IrAl(s) growth from the gas-phase reactants IrCl(CO)3 + 2 Al(CH3)3 with Al(CH3)2Cl, 3 CO and 4 CH3 as gaseous by-products by rev-vdW-DF2 (remark: this method missed its lab check, putting depositions too far uphill) -> E_elec(products) − E_elec(reactants) 6.04 eV, ΔrG at 200 °C, pi = 1 bar for every gas 2.40 eV, ΔrG at 300 °C, pi = 1 bar for every gas 1.74 eV, ΔrG at 400 °C, pi = 1 bar for every gas 1.09 eV
the reaction Sc(acac)3(g) + 3 [AlI3]2(g) + 6 H2(g) → Al3Sc(s) + 3 Al(acac)I2(g) + 12 HI(g), acac: acetylacetonate by RPBE//rev-vdW-DF2 (remark: this method missed its lab check, putting depositions too far uphill) -> E_elec(products) − E_elec(reactants) 10.72 eV, ΔrG at 200 °C, pi = 1 bar for every gas 6.74 eV, ΔrG at 300 °C, pi = 1 bar for every gas 6.00 eV, ΔrG at 400 °C, pi = 1 bar for every gas 5.28 eV
reaction RhCl(CO)2(g) → Rh(s) + 1/2 Cl2(g) + 2 CO(g) by rev-vdW-DF2 (remark: this method missed its lab check, putting depositions too far uphill) -> E_elec(products) − E_elec(reactants) 1.33 eV, ΔrG at 200 °C, pi = 1 bar for every gas 0.39 eV, ΔrG at 300 °C, pi = 1 bar for every gas 0.22 eV, ΔrG at 400 °C, pi = 1 bar for every gas 0.04 eV
reaction MoCl5(g) + 9 SiH3Cl(g) → MoSi2(s) + 7 SiCl2(g) + 27/2 H2(g) by rev-vdW-DF2 (remark: this method missed its lab check, putting depositions too far uphill) -> E_elec(products) − E_elec(reactants) 4.27 eV, ΔrG at 200 °C, pi = 1 bar for every gas -2.58 eV, ΔrG at 300 °C, pi = 1 bar for every gas -3.84 eV, ΔrG at 400 °C, pi = 1 bar for every gas -5.12 eV
reaction of gaseous TaF5 with 13/4 SiH3N(CH3)2(g) to give solid TaSi2, 5/4 SiF4(g), 13/4 CH3NCH2(g) and 13/2 H2(g) by optB88-vdW//rev-vdW-DF2 (remark: this method missed its lab check, putting depositions too far uphill) -> E_elec(products) − E_elec(reactants) 2.43 eV, ΔrG at 200 °C, pi = 1 bar for every gas -1.98 eV, ΔrG at 300 °C, pi = 1 bar for every gas -2.75 eV, ΔrG at 400 °C, pi = 1 bar for every gas -3.53 eV
reaction RuCl2(CO)3(g) + CH3OH(g) → Ru(s) + HCHO(g) + 3 CO(g) + 2 HCl(g) by rev-vdW-DF2 (remark: this method missed its lab check, putting depositions too far uphill) -> E_elec(products) − E_elec(reactants) 3.39 eV, ΔrG at 200 °C, pi = 1 bar for every gas 0.37 eV, ΔrG at 300 °C, pi = 1 bar for every gas -0.16 eV, ΔrG at 400 °C, pi = 1 bar for every gas -0.69 eV
reaction 2 Ru(acac)3(g) + 12 SiH2Cl2(g) → Ru2Si3(s) + 9 SiCl2(g) + 9 C2H2(g) + 12 CO(g) + 21 H2(g) + 6 HCl(g), acac: acetylacetonate by RPBE//rev-vdW-DF2 (remark: this method missed its lab check, putting depositions too far uphill) -> E_elec(products) − E_elec(reactants) 46.87 eV, ΔrG at 200 °C, pi = 1 bar for every gas 12.33 eV, ΔrG at 300 °C, pi = 1 bar for every gas 6.20 eV, ΔrG at 400 °C, pi = 1 bar for every gas 0.05 eV
reaction MoCp(CO)2(NO)(g) + 1/6 (CH3)3CNH2(g) → Mo(s) + 1/6 CH3C(CH2)CH3(g) + 11/8 CH2CHCCH(g) + 3/2 CO2(g) + 7/12 N2(g) by r2SCAN+rVV10//rev-vdW-DF2 (remark: this method missed its lab check, putting depositions too far uphill) -> E_elec(products) − E_elec(reactants) 1.83 eV, ΔrG at 200 °C, pi = 1 bar for every gas -0.19 eV, ΔrG at 300 °C, pi = 1 bar for every gas -0.58 eV, ΔrG at 400 °C, pi = 1 bar for every gas -0.96 eV
reaction Co(iPr-dad)2(g) + Si2H6(g) → CoSi2(s) + 8/3 CH3CCH(g) + 2 CH3CN(g) + C2H4(g) + 2 HCN(g) + 23/3 H2(g), iPr-dad: 1,4-diisopropyl-1,4-diazabutadiene by optB88-vdW//rev-vdW-DF2 (remark: this method missed its lab check, putting depositions too far uphill) -> E_elec(products) − E_elec(reactants) 10.60 eV, ΔrG at 200 °C, pi = 1 bar for every gas -0.47 eV, ΔrG at 300 °C, pi = 1 bar for every gas -2.40 eV, ΔrG at 400 °C, pi = 1 bar for every gas -4.35 eV
reaction IrCl(CO)3(g) + 1/2 SiH(CH3)3(g) → Ir(s) + 1/2 SiCl(CH3)3(g) + 3 CO(g) + 1/2 HCl(g) by rev-vdW-DF2 (remark: this method missed its lab check, putting depositions too far uphill) -> E_elec(products) − E_elec(reactants) 1.42 eV, ΔrG at 200 °C, pi = 1 bar for every gas -0.33 eV, ΔrG at 300 °C, pi = 1 bar for every gas -0.66 eV, ΔrG at 400 °C, pi = 1 bar for every gas -0.98 eV
reaction 5/2 RuSi(s) + Ru(CO)5(g) → 5/2 SiO2(s) + 7/2 Ru(s) + 5 C(s) by r2SCAN+rVV10//rev-vdW-DF2 (remark: this method missed its lab check, putting depositions too far uphill) -> E_elec(products) − E_elec(reactants) -13.09 eV, ΔrG at 200 °C, pi = 1 bar for every gas -11.05 eV, ΔrG at 300 °C, pi = 1 bar for every gas -10.66 eV, ΔrG at 400 °C, pi = 1 bar for every gas -10.26 eV
reaction 6 RuSi(s) + Si3H8(g) → 3 Ru2Si3(s) + 4 H2(g) by optB88-vdW//rev-vdW-DF2 (remark: not checked against measurements) -> E_elec(products) − E_elec(reactants) -2.64 eV, ΔrG at 200 °C, pi = 1 bar for every gas -4.00 eV, ΔrG at 300 °C, pi = 1 bar for every gas -4.25 eV, ΔrG at 400 °C, pi = 1 bar for every gas -4.50 eV
reaction 11/4 IrSi(s) + Ir(CH2CHCH2)(CO)3(g) → 5/4 Ir3Si(s) + 3/2 SiO2(s) + 19/4 C(s) + 5/4 CH4(g) by rev-vdW-DF2 (remark: this method missed its lab check, putting depositions too far uphill) -> E_elec(products) − E_elec(reactants) -8.96 eV, ΔrG at 200 °C, pi = 1 bar for every gas -8.15 eV, ΔrG at 300 °C, pi = 1 bar for every gas -7.99 eV, ΔrG at 400 °C, pi = 1 bar for every gas -7.82 eV
the reaction Ni(Me-amd)2(g) + 2 Al(CH3)3(g) → Ni(s) + 2 Al(Me-amd)(CH3)2(g) + 1/3 C2H2(g) + 4/3 CH4(g), Me-amd: N,N'-dimethylacetamidinate by rev-vdW-DF2 (remark: this method missed its lab check, putting depositions too far uphill) -> E_elec(products) − E_elec(reactants) -3.78 eV, ΔrG at 200 °C, pi = 1 bar for every gas -3.95 eV, ΔrG at 300 °C, pi = 1 bar for every gas -4.00 eV, ΔrG at 400 °C, pi = 1 bar for every gas -4.04 eV
reaction 2 Ni(CO)4(g) + SiH4(g) → Ni2Si(s) + 8 CO(g) + 2 H2(g) by r2SCAN+rVV10//rev-vdW-DF2 (remark: this method missed its lab check, putting depositions too far uphill) -> E_elec(products) − E_elec(reactants) 4.14 eV, ΔrG at 200 °C, pi = 1 bar for every gas -0.70 eV, ΔrG at 300 °C, pi = 1 bar for every gas -1.62 eV, ΔrG at 400 °C, pi = 1 bar for every gas -2.53 eV
the reaction NiCp2(g) + SiH3CH3(g) → NiSi(s) + 2 CpH(g) + 1/2 C2H4(g) + H2(g) by optB88-vdW//rev-vdW-DF2 (remark: this method missed its lab check, putting depositions too far uphill) -> E_elec(products) − E_elec(reactants) -1.04 eV, ΔrG at 200 °C, pi = 1 bar for every gas -1.91 eV, ΔrG at 300 °C, pi = 1 bar for every gas -2.09 eV, ΔrG at 400 °C, pi = 1 bar for every gas -2.26 eV
reaction WOF4(g) + 5/3 Si3H8(g) → WSi2(s) + 2 SiF2(g) + SiO(g) + 20/3 H2(g) by RPBE//rev-vdW-DF2 (remark: this method missed its lab check, putting depositions too far uphill) -> E_elec(products) − E_elec(reactants) 0.40 eV, ΔrG at 200 °C, pi = 1 bar for every gas -3.81 eV, ΔrG at 300 °C, pi = 1 bar for every gas -4.60 eV, ΔrG at 400 °C, pi = 1 bar for every gas -5.39 eV
reaction SiH3N(CH3)2(g) → 1/4 Si3N4(s) + 1/4 SiC(s) + H2(g) + 7/4 CH4(g) by rev-vdW-DF2 (remark: not checked against measurements) -> E_elec(products) − E_elec(reactants) -2.97 eV, ΔrG at 200 °C, pi = 1 bar for every gas -3.84 eV, ΔrG at 300 °C, pi = 1 bar for every gas -4.00 eV, ΔrG at 400 °C, pi = 1 bar for every gas -4.16 eV
reaction 9 Cu(dmap)2(g) + 22 Al(CH3)3(g) → Cu9Al4(s) + 18 Al(dmap)(CH3)2(g) + 30 CH3(g), dmap: 1-dimethylamino-2-propoxide by r2SCAN+rVV10//rev-vdW-DF2 (remark: this method missed its lab check, putting depositions too far uphill) -> E_elec(products) − E_elec(reactants) 1.80 eV, ΔrG at 200 °C, pi = 1 bar for every gas -9.00 eV, ΔrG at 300 °C, pi = 1 bar for every gas -10.86 eV, ΔrG at 400 °C, pi = 1 bar for every gas -12.69 eV
reaction 4 RuAl(s) + Ru(acac)2(CO)2(g) → 2 Al2O3(s) + 5 Ru(s) + 17/2 C(s) + 7/2 CH4(g), acac: acetylacetonate by optB88-vdW//rev-vdW-DF2 (remark: this method missed its lab check, putting depositions too far uphill) -> E_elec(products) − E_elec(reactants) -19.44 eV, ΔrG at 200 °C, pi = 1 bar for every gas -19.98 eV, ΔrG at 300 °C, pi = 1 bar for every gas -20.04 eV, ΔrG at 400 °C, pi = 1 bar for every gas -20.08 eV
the reaction 1/2 Ni2Si(s) + SiH2I2(g) → NiSi(s) + 1/2 SiI4(g) + H2(g) by r2SCAN+rVV10//rev-vdW-DF2 (remark: not checked against measurements) -> E_elec(products) − E_elec(reactants) -0.23 eV, ΔrG at 200 °C, pi = 1 bar for every gas -0.39 eV, ΔrG at 300 °C, pi = 1 bar for every gas -0.42 eV, ΔrG at 400 °C, pi = 1 bar for every gas -0.45 eV
reaction Ru(tmm)(CO)3(g) + 6 Al(C2H5)3(g) → RuAl6(s) + CH3C(CH2)CH3(g) + 10 C2H4(g) + 8 C2H6(g) + 3 CO(g), tmm: trimethylenemethane by optB88-vdW//rev-vdW-DF2 (remark: this method missed its lab check, putting depositions too far uphill) -> E_elec(products) − E_elec(reactants) 2.56 eV, ΔrG at 200 °C, pi = 1 bar for every gas -7.18 eV, ΔrG at 300 °C, pi = 1 bar for every gas -9.07 eV, ΔrG at 400 °C, pi = 1 bar for every gas -10.91 eV
deposition of IrSi(s) from IrF6(g) and 4/5 Si2H6(g), releasing 3/5 SiHF3(g) and 21/5 HF(g) by rev-vdW-DF2 (remark: this method missed its lab check, putting depositions too far uphill) -> E_elec(products) − E_elec(reactants) -9.95 eV, ΔrG at 200 °C, pi = 1 bar for every gas -11.65 eV, ΔrG at 300 °C, pi = 1 bar for every gas -12.04 eV, ΔrG at 400 °C, pi = 1 bar for every gas -12.43 eV
the reaction 2 NiCp(NO)(g) + 10 Al(CH3)2Cl(g) → Ni2Al3(s) + 2 AlCp(g) + 5 Al(CH3)Cl2(g) + 2 HCN(g) + 2 CO(g) + 5 H2(g) + 11 CH3(g) by r2SCAN+rVV10//rev-vdW-DF2 (remark: this method missed its lab check, putting depositions too far uphill) -> E_elec(products) − E_elec(reactants) 20.69 eV, ΔrG at 200 °C, pi = 1 bar for every gas 9.81 eV, ΔrG at 300 °C, pi = 1 bar for every gas 7.97 eV, ΔrG at 400 °C, pi = 1 bar for every gas 6.13 eV
the reaction 3 Ir(EtCp)(cod)(g) + 5/3 Si3H8(g) → Ir3Si5(s) + 3 cyclo[C(CHCH3)CHCHCHCH](g) + 3 CHCCCH(g) + 6 C2H2(g) + 103/6 H2(g), cod: 1,5-cyclooctadiene by optB88-vdW//rev-vdW-DF2 (remark: this method missed its lab check, putting depositions too far uphill) -> E_elec(products) − E_elec(reactants) 25.74 eV, ΔrG at 200 °C, pi = 1 bar for every gas 5.14 eV, ΔrG at 300 °C, pi = 1 bar for every gas 1.58 eV, ΔrG at 400 °C, pi = 1 bar for every gas -2.03 eV
reaction 5 MoO2Cl2(g) + 22 SiHCl3(g) → Mo5Si3(s) + 19 SiCl4(g) + H2(g) + 10 H2O(g) by rev-vdW-DF2 (remark: this method missed its lab check, putting depositions too far uphill) -> E_elec(products) − E_elec(reactants) -7.88 eV, ΔrG at 200 °C, pi = 1 bar for every gas -6.36 eV, ΔrG at 300 °C, pi = 1 bar for every gas -6.33 eV, ΔrG at 400 °C, pi = 1 bar for every gas -6.29 eV
reaction 3 Mo(PF3)6(g) + SiH3N(CH3)2(g) → Mo3Si(s) + 18 PF3(g) + CH3NCH2(g) + 2 H2(g) by RPBE//rev-vdW-DF2 (remark: this method missed its lab check, putting depositions too far uphill) -> E_elec(products) − E_elec(reactants) 5.48 eV, ΔrG at 200 °C, pi = 1 bar for every gas -9.06 eV, ΔrG at 300 °C, pi = 1 bar for every gas -11.77 eV, ΔrG at 400 °C, pi = 1 bar for every gas -14.43 eV
the reaction 4 IrCl(CO)3(g) + 14 SiH3Cl(g) → Ir4Si5(s) + 9 SiCl2(g) + 12 CO(g) + 21 H2(g) by rev-vdW-DF2 (remark: this method missed its lab check, putting depositions too far uphill) -> E_elec(products) − E_elec(reactants) 9.72 eV, ΔrG at 200 °C, pi = 1 bar for every gas -6.21 eV, ΔrG at 300 °C, pi = 1 bar for every gas -9.16 eV, ΔrG at 400 °C, pi = 1 bar for every gas -12.13 eV
reaction Ni(dmap)2(g) + 4 SiH2I2(g) → NiSi2(s) + 2 CH3N(CH3)CH2C(CH3)O(g) + 2 SiI4(g) + 5 H2(g), dmap: 1-dimethylamino-2-propoxide by r2SCAN+rVV10//rev-vdW-DF2 (remark: this method missed its lab check, putting depositions too far uphill) -> E_elec(products) − E_elec(reactants) 0.07 eV, ΔrG at 200 °C, pi = 1 bar for every gas -2.88 eV, ΔrG at 300 °C, pi = 1 bar for every gas -3.40 eV, ΔrG at 400 °C, pi = 1 bar for every gas -3.93 eV
reaction 6 RhSi(s) + Si2H6(g) → 2 Rh3Si4(s) + 3 H2(g) by RPBE//rev-vdW-DF2 (remark: not checked against measurements) -> E_elec(products) − E_elec(reactants) -0.25 eV, ΔrG at 200 °C, pi = 1 bar for every gas -1.23 eV, ΔrG at 300 °C, pi = 1 bar for every gas -1.41 eV, ΔrG at 400 °C, pi = 1 bar for every gas -1.60 eV
reaction 3 Rh(C2H4)2Cp(g) + 2 Si2H6(g) → Rh3Si4(s) + 3 CpH(g) + 6 C2H4(g) + 9/2 H2(g) by optB88-vdW//rev-vdW-DF2 (remark: this method missed its lab check, putting depositions too far uphill) -> E_elec(products) − E_elec(reactants) -4.55 eV, ΔrG at 200 °C, pi = 1 bar for every gas -10.19 eV, ΔrG at 300 °C, pi = 1 bar for every gas -11.30 eV, ΔrG at 400 °C, pi = 1 bar for every gas -12.38 eV
reaction 12/13 Al3Ta(s) + AlH3(N(CH3)3)(g) → 9/13 Al4C3(s) + AlN(s) + 12/13 TaC(s) + 6 H2(g) by RPBE//rev-vdW-DF2 (remark: this method missed its lab check, putting depositions too far uphill) -> E_elec(products) − E_elec(reactants) -1.43 eV, ΔrG at 200 °C, pi = 1 bar for every gas -5.05 eV, ΔrG at 300 °C, pi = 1 bar for every gas -5.58 eV, ΔrG at 400 °C, pi = 1 bar for every gas -6.13 eV